Simulation summary

| Crystal | Symmetry | Case | Method | Remark | Result |
|---|---|---|---|---|---|
| In<sub>4</sub>Sn<sub>3</sub>O<sub>12</sub> | P1, no. 1 | - | r2SCAN | - | electronic permittivity 4.41; ionic permittivity 12.9; refractive index 2.10; birefringence 0.004; reflectance below the gap 0.126; electronic polarisability 29.4 Å³ per formula unit |
| BaSi2B2O8 | Pnma | holes | r2SCAN + spin-orbit coupling | The holes are so heavy that they may hop rather than move in bands, which the calculation assumes | highest power factor over relaxation time (300 K) 6.1 ×10¹⁰ W/(m K² s); highest power factor over relaxation time (600 K) 6.0 ×10¹⁰ W/(m K² s); highest power factor over relaxation time (900 K) 5.8 ×10¹⁰ W/(m K² s) |
| Ag<sub>3</sub>Bi<sub>3</sub>TiS<sub>8</sub> | R-3m, no. 166 | - | HSE06 + spin-orbit coupling | - | undoped Seebeck coefficient (a, 600 K) 549 μV/K; undoped Seebeck coefficient (a, 900 K) 421 μV/K; undoped Seebeck coefficient (c, 600 K) 569 μV/K; undoped Seebeck coefficient (c, 900 K) 431 μV/K |
| Na<sub>8</sub>SnSb<sub>4</sub> | Fd-3m, no. 227 | - | r2SCAN+rVV10 | - | isochoric specific heat at 298 K 0.398 J/(g K) |
| Mg<sub>2</sub>AlVO<sub>6</sub> | R3, no. 146 | - | r2SCAN | signs depend on the cell's orientation | piezoelectric stress coefficient (e11) -0.46 C/m²; piezoelectric stress coefficient (e14) 0.19 C/m²; piezoelectric stress coefficient (e15) 2.31 C/m²; piezoelectric stress coefficient (e22) 1.09 C/m²; piezoelectric stress coefficient (e31) 1.67 C/m²; piezoelectric stress coefficient (e33) 3.32 C/m² |
| C16H14CdN6S4 | P-1 | electrons | r2SCAN + spin-orbit coupling | The electrons are so heavy that they may hop rather than move in bands, which the calculation assumes | Seebeck coefficient at 600 K (doping 1e+18 per cm³) -713 μV/K; Seebeck coefficient at 600 K (doping 1e+19 per cm³) -514 μV/K; Seebeck coefficient at 600 K (doping 1e+20 per cm³) -314 μV/K; Seebeck coefficient at 600 K (doping 1e+21 per cm³) -96 μV/K |
| ordered Ge<sub>0.4375</sub>Si<sub>0.5625</sub> | P1, no. 1 | - | r2SCAN + spin-orbit coupling | The undoped crystal's own electrons and holes change the coefficient by 10 μV/K or more up to 10¹⁹ per cm³ at 900 K, and the second set's often at heavier doping and lower temperature too. Those values hang on the gap, and on giving electrons and holes the same relaxation time. r2SCAN usually makes a gap too narrow. HSE06 gives these bands a gap of 1.00 eV | undoped conductivity over relaxation time (best conducting, 600 K) 0.013 ×10¹⁸ per Ω m s; undoped conductivity over relaxation time (best conducting, 900 K) 0.23 ×10¹⁸ per Ω m s; undoped conductivity over relaxation time (second, 600 K) 0.013 ×10¹⁸ per Ω m s; undoped conductivity over relaxation time (second, 900 K) 0.22 ×10¹⁸ per Ω m s; undoped conductivity over relaxation time (third, 600 K) 0.011 ×10¹⁸ per Ω m s; undoped conductivity over relaxation time (third, 900 K) 0.21 ×10¹⁸ per Ω m s |
| ordered In<sub>0.5</sub>Al<sub>0.5</sub>Se | I4/mcm, no. 140 | at 600 K | r2SCAN+rVV10 | - | median free path (heat carriers) 3.9 nm; median speed (heat carriers) 2.3 km/s; median lifetime (heat carriers) 1.6 ps |
| NaSr<sub>3</sub>NbO<sub>6</sub> | R-3c, no. 167 | p-type transport | r2SCAN + spin-orbit coupling | - | Seebeck coefficient at 600 K (doping 1e+18 per cm³) 814 μV/K; Seebeck coefficient at 600 K (doping 1e+19 per cm³) 615 μV/K; Seebeck coefficient at 600 K (doping 1e+20 per cm³) 417 μV/K; Seebeck coefficient at 600 K (doping 1e+21 per cm³) 222 μV/K |
| SrZn<sub>2</sub>AsN | Cmcm, no. 63 | - | r2SCAN | without LO-TO splitting | top optical phonon 731 cm⁻¹ |
| In2S3 | R-3c | - | HSE06 + spin-orbit coupling | - | undoped carriers of each sign (900 K) 8.7e+15 per cm³ |
| Sr<sub>8</sub>Cu<sub>3</sub>In<sub>4</sub>N<sub>5</sub> | Immm, no. 71 | electrons as charge carriers | r2SCAN + spin-orbit coupling | The undoped crystal's own electrons and holes change the coefficient by 10 μV/K or more up to 10²¹ per cm³ at 300 K, up to 10²¹ at 600 K and up to 10²¹ at 900 K, and the second set's often at heavier doping and lower temperature too. Those values, of which some even have their sign reversed, hang on the overlap, and on giving electrons and holes the same relaxation time. r2SCAN can close a real gap | Seebeck coefficient at 900 K (doping 1e+18 per cm³) 9 μV/K; Seebeck coefficient at 900 K (doping 1e+19 per cm³) 9 μV/K; Seebeck coefficient at 900 K (doping 1e+20 per cm³) 8 μV/K; Seebeck coefficient at 900 K (doping 1e+21 per cm³) 18 μV/K |